With DFT-PBEsol, we obtain for CaAgGa2Si [Imm2] (using the CaCuGa2Si cell parameters) an electron-phonon coupling constant λ of 0.239 and an electrons' mean free path at 300 K of 18.41 nm.

With DFT-r2SCAN, we obtain for ordered PtGe0.5Si0.5 [Pmn21] an electron-phonon coupling constant λ of 0.469 and an electrons' mean free path at 300 K of 7.352 nm.

Calculations on AlB2-type titanium diboride [P6/mmm] with DFT-PBEsol yield an electron-phonon coupling constant λ of 0.115 and an electrons' mean free path at 300 K of 40.69 nm.

With DFT-PBEsol, we obtain for LaRu2RhB2 [Cmmm] (on the lattice of YRu2RhB2) an electron-phonon coupling constant λ of 0.425 and an electrons' mean free path at 300 K of 5.935 nm.

Calculations on Cu3Au-type ScIr3 with DFT-PBEsol yield an electron-phonon coupling constant λ of 0.811 and an electrons' mean free path at 300 K of 4.013 nm.

Calculations on WMoRuPt [Pmmm] (using the NbMoRuPt cell parameters) with DFT-r2SCAN yield an electron-phonon coupling constant λ of 0.548 and an electrons' mean free path at 300 K of 7.395 nm.

With DFT-r2SCAN, we obtain for TaNbVSi6 [P2] an electron-phonon coupling constant λ of 0.367 and an electrons' mean free path at 300 K of 6.701 nm.

Calculations on ZrWTiN2 [Cc] with DFT-PBEsol (remark: doubtful) yield an electron-phonon coupling constant λ of 0.277 and an electrons' mean free path at 300 K of 5.200 nm.

Calculations on palladium ((110) in-plane biaxial strain of +1.6%) with DFT-r2SCAN yield an electron-phonon coupling constant λ of 0.413 and an electrons' mean free path at 300 K of 7.371 nm.

Calculations on TaGeSi [F222] with DFT-r2SCAN yield an electron-phonon coupling constant λ of 0.384 and an electrons' mean free path at 300 K of 7.290 nm.

Calculations on SrZnInSi2 [Imm2] with DFT-r2SCAN yield an electron-phonon coupling constant λ of 0.600 and an electrons' mean free path at 300 K of 7.612 nm.

With DFT-r2SCAN, we obtain for Sc3MgO [Pm-3m] (on the lattice of Sc3ZnO) an electron-phonon coupling constant λ of 0.192 and an electrons' mean free path at 300 K of 9.534 nm.

Calculations on La2AgZn3 [Cm] with DFT-r2SCAN yield an electron-phonon coupling constant λ of 1.048 and an electrons' mean free path at 300 K of 1.965 nm.

Calculations on Ca2Al3 [Immm] with DFT-r2SCAN yield an electron-phonon coupling constant λ of 0.455 and an electrons' mean free path at 300 K of 7.784 nm.

With DFT-PBEsol, we obtain for Hf3TaN4 [Pmm2] (+0.75% uniaxial strain parallel to [100]) an electron-phonon coupling constant λ of 0.421 and an electrons' mean free path at 300 K of 7.107 nm.

Calculations on Mo2CoB2 [Immm] with DFT-PBEsol yield an electron-phonon coupling constant λ of 0.309 and an electrons' mean free path at 300 K of 5.873 nm.